Calculated properties

atomic sulfur incorporated interstitially just below the Si-terminated (110) facet of Mo3Si, 1.5 × 10¹⁴ S atoms/cm², most stable position down to a depth of 2.15 Å by BEEF-vdW on rescaled rev-vdW-DF2 geometries (remark: the same calculation in rev-vdW-DF2 missed its lab check on pure metals; a host atom moved far off its site; metastable, as a structure with a displaced host atom lies lower) -> absorption energy (μ_S = E(H2S) − E(H2), gas-phase references, exothermic negative) 2.83 eV, energy relative to adsorbed S 4.52 eV
single Cr atom on suspended pristine graphene, 4% biaxial tension applied by RPBE on r2SCAN+rVV10 geometries (remark: not checked against measurements; assumes that the spin changes freely) -> through-plane migration barrier across the sheet from the deepest site 6.41 eV
WO3 (P21/c), Rh atom occupying a W lattice site by r2SCAN meta-GGA -> minimum Rh–O interatomic distance in charge state -2 1.86 Å, Rh off-site displacement, q = -2 0.15 Å, minimum Rh–O interatomic distance in charge state -3 1.94 Å, Rh off-site displacement, q = -3 0.19 Å
vacancy-compensated Sc-doped Pca2₁ HfO2, Sc on 6.25% of cation sites and vacancies on 1.56% of O sites, εxx = εyy = +1% referred to the polar phase's (001) plane, this phase's own lowest-energy orientation, one SQS realization, Hf30Sc2O63 by r2SCAN+rVV10 -> effective coordination number of scandium 6.2, average length of bonds to Sc 2.139 Å, effective coordination number of hafnium 6.7, average length of bonds to Hf 2.131 Å, effective coordination number of oxygen 3.4, average length of bonds to O 2.131 Å
α-quartz SiO2 (P3221), N on O's site next to interstitial Li, in its lowest form at each charge by DD-r2SCAN (remark: the supercell may bias an open shell's anisotropy; not checked against measurements) -> minimum principal component of the elastic dipole tensor, charge state +1, Fermi level at the valence band maximum (positive for expansion) -0.3 eV, P2 (principal elastic dipole components ordered P1 ≤ P2 ≤ P3, positive = expansive), q = +1, EF = E_VBM 2.1 eV, highest principal component of the elastic dipole tensor, P_max (charge state +1, Fermi level at the valence band maximum, positive for expansion of the host) 3.4 eV
cubic La2O3 (Ia-3), interstitial W by DD-RSH-CAM (remark: a lower state may be missing; spin-orbit coupling matters here, and is left out; less sure for a partly filled d or f shell; r2SCAN misplaces the host's 4f levels; a charge may not be stable; the host's gap may be too wide; this method missed its lab check) -> ε(5+/4+) − Ev 3.27 eV, Ec − ε(5+/4+) 2.95 eV, ε(4+/3+) − Ev 3.42 eV, Ec − ε(4+/3+) 2.80 eV, ε(3+/2+) − Ev 4.51 eV, Ec − ε(3+/2+) 1.71 eV
the gas-phase dissociative ionization e⁻ + MoO2(NH2)(iPr-amd) → MoO(NH2)(iPr-amd) + O⁺ + 2 e⁻, iPr-amd: N,N'-diisopropylacetamidinato by r2SCAN-D4//ωB97X-D3(BJ) (remark: not checked against measurements) -> 0 K thermochemical limit for the reaction 19.88 eV
amorphous Ga-Zn-O with Ga:Zn = 1:5, O atom (bonded to 4 Zn at 1.93 to 2.01 Å), melt-quench model no. 3, without defects by r2SCAN meta-GGA (remark: such values missed their lab check; a learned potential made the glass) -> ¹⁷O quadrupolar coupling constant C_Q 2.65 MHz, EFG tensor asymmetry 0.60
gaseous Sb(SiMe3)Cl2, name: dichloro(trimethylsilyl)antimony by G0W0@ωB97X-D3(BJ)//ωB97X-D3(BJ) (remark: not checked against measurements) -> ionization energy of occupied level 14, counted from the highest, degenerate levels grouped 22.4 eV, ionization energy of occupied level 15, counted from the highest, degenerate levels grouped 23.3 eV, ionization energy of occupied level 16, counted from the highest, degenerate levels grouped 24.3 eV, ionization energy of occupied level 17, counted from the highest, degenerate levels grouped 24.9 eV
clean m-ZrO2(-111), surface Zr atom (bonded to 6 O, and to N of the adsorbate; 1.1 Å below the adsorbate-free surface's top heavy atom) beside intact adsorbed NH3, adsorbate coverage of 0.75 per nm² by r2SCAN ΔSCF on r2SCAN+rVV10 geometries (remark: its lab check passed, but had no case like this; its calibration, in a metal, may not carry over; less sure for a transition metal in a compound) -> BE(Zr 3d5/2) relative to E_vac of the surface prior to adsorption (single-line experimental calibration) 186.92 eV
W-site Ru at the commensurate tetragonal WSi2(110)/TiN(111) heterointerface, N-terminated on the TiN side, most open W site substituted (one solute per 0.71 nm²), 4:9 commensurate cells, misorientation 0.2°, TiN strains 1.2% and 0.4% by r2SCAN meta-GGA (remark: not checked against measurements; an idealized interface, with no sites tried inside the TiN) -> energy change on moving the solute from a substitutional site in bulk WSi2 to the segregation site -0.63 eV
Mn solute at the Σ13 (510)/[001] symmetrical tilt grain boundary of bcc Mo, solute on the Mo site 3.0 Å away from the interface plane, boundary area of 0.76 nm² per solute atom by r2SCAN meta-GGA (remark: this method missed its lab check) -> ΔE_seg (bulk Mo substitutional reference, negative = exothermic segregation) -0.04 eV
zincblende InP, indium monovacancy (V_In), q = -3 by HSE06 (partly with r2SCAN force constants) + T-matrix (remark: not checked against measurements; the defect's scattering is probably a little low; a charged defect's resonance can depend on the cell's size; the change in the bonds probably reaches beyond the atoms calculated; from a small supercell, whose images affect the defect strongly; a lower structure may have been missed; this charge state may not be the stable one) -> lowest phonon resonance frequency (sharp or broad resonance) in the scattering phase shifts 3.0 THz
wurtzite AlN (P63mc), Zn atom occupying an Al lattice site, charge +1, spin 1, about Cs symmetry, nucleus: Al with 4 N at 1.87 to 1.90 Å, 1.9 Å from the atom with the most spin, mean of 2 alike by PBEsol on HSE06 geometries -> ²⁷Al CQ 2.75 MHz, N↑ − N↓ in the atom's Voronoi cell 0.002 electrons
zincblende GaP, defect pair of an O atom occupying a P lattice site and interstitial H, charge +1, spin 1/2, about Cs symmetry, nucleus: O with 1 H at 0.99 Å and 2 Ga at 2.03 to 2.04 Å, part of the defect, 3.17 Å from the atom with the most spin by HSE06 hybrid DFT (remark: this charge is never the stable one) -> ¹⁷O A-tensor eigenvalue of smallest magnitude -108 MHz, oxygen-17 hyperfine interaction tensor eigenvalue with the middle absolute value -109 MHz, largest-magnitude principal value of the ¹⁷O hyperfine tensor -143 MHz, core spin-polarisation contribution to A_iso(¹⁷O) 6.88 MHz
a C dangling bond (backed by three Si) with added CH3 near the interface of SiO2 on the polar faces of 4H-SiC, 0.9 Å into the 4H-SiC from interface 2, the C face, (000-1), of 4H-SiC against SiO2 by HISS (remark: one site in one model; shallow levels aren't counted; a lower structure may be missing; its depth differs with its charge) -> stable charge state q for all Fermi levels in the 4H-SiC gap 0.00 e
gas-phase protonolysis TS for Nb(OH)Cl4 + H2O → Nb(OH)2Cl3 + HCl, reaction path with spin multiplicity 1 by ωB97X-D3(BJ) -> Nb-Cl distance (breaking bond) 2.80 Å, MBO(Nb–Cl) for the breaking bond 0.45, H-O distance (breaking bond) 1.42 Å, MBO(H–O) for the breaking bond 0.24, Nb···O separation in the nascent bond 2.02 Å, MBO of the forming Nb–O bond 0.78
gas-phase protolysis Sb(N(CH3)2)3 + N2H4 → Sb(N(CH3)2)2(NH2NH) + HN(CH3)2 by PW6B95-D3(BJ)//ωB97X-D3(BJ) (remark: the same calculation in ωB97M-V missed its lab check on activation energies; part of the path wasn't followed, so the barrier may be higher) -> enthalpy barrier at 298 K with respect to the free reactants on the singlet potential energy surface 61.0 kJ/mol
rocksalt MgO, Pt atom occupying a Mg lattice site, spin state with total moment 1 μB for defect charge -1 and 0 μB for defect charge -2 by HSE06 hybrid DFT -> configuration coordinate displacement ΔQ for the -1/-2 transition 12.39 amu^½ Å, peak atomic displacement for the -1/-2 charge-state pair 0.83 Å
4H-SiC (P63mc), F on C's site next to Ti on Si's site, 4H polytype, charge 0, C1 but nearly Cs symmetry, atom: the defect's F, with 1 Si and 1 Ti as neighbours by RPBE at r2SCAN's lattice -> highest single-atom vibrational wavenumber with all other atoms frozen 683 cm^-1
hydroxylated (001) face of anatase-phase TiO2 bearing 4.7 terminal OH groups per square nanometer, surface O atom (bonded to Ti, and to Mg of the adsorbate; 0.3 Å below the adsorbate-free surface's top heavy atom) beside the adsorbed product of the step O-H* + MgCp2 → O-Mg(C5H5)* + CpH, adsorbate coverage of 0.78 per nm² by HSE06 ΔSCF on r2SCAN+rVV10 geometries (remark: its lab check passed, but had no case like this; the real surface's full reconstruction is left out; the product may have lower forms) -> BE(O 1s) relative to E_vac of the surface prior to adsorption (single-line experimental calibration) 535.12 eV, ΔBE(O 1s) vs. the substrate peak -0.63 eV
a-InGaZnO (In:Ga:Zn = 3:2:1), Ga atom (bonded to 5 O; 3.36 Å from the defect) at interstitial H (charge -1; as H on metal; nearest metals In at 1.8 Å, In at 1.9 Å, Ga at 2.9 Å, Ga at 3.0 Å and Ga at 3.1 Å) by HSE06 on r2SCAN geometries (remark: such values missed their lab check; a learned potential made the glass; usually not the lowest form at this charge; includes a lasting rearrangement of the glass) -> ⁷¹Ga C_Q 5.1 MHz
*CH3CH2I → *CH2CH2I + *H on CO*-precovered Ir(111), 7.8 CO* nm⁻², simulation cell of 1.03 nm² in the surface plane by harmonic transition-state theory on rev-vdW-DF2 (remark: this method missed its lab check on clean surfaces' barriers; the layer rearranges into a higher form than its reference, and a lower one may exist; the barrier may be too high, as the path starts above the reactants' lowest state) -> lg(k_fwd/s⁻¹) at 200 °C -4.8, lg(k_fwd/s⁻¹) at 300 °C -1.9, lg(k_fwd/s⁻¹) at 400 °C 0.1, log10 of the backward rate constant in site⁻¹ s⁻¹ at 300 °C and unit coverages 4.1
GaN(10-10) terminated by one OH per surface Ga atom and one H per surface N atom, recoil ejection of NH from the surface, T = 0 K, supercell area 0.99 nm², one trajectory following a 8.318 eV outward normal recoil of the whole NH species, with its N atom 2.22 Å deeper than the topmost atom and 3 N–Ga bonds to the surface by r2SCAN molecular dynamics -> potential energy gain after 108.05 fs 7.14 eV, potential energy gain after 131.03 fs 6.67 eV, potential energy gain after 149.52 fs 6.59 eV, potential energy gain after 168.84 fs 6.80 eV, potential energy gain after 187.89 fs 6.94 eV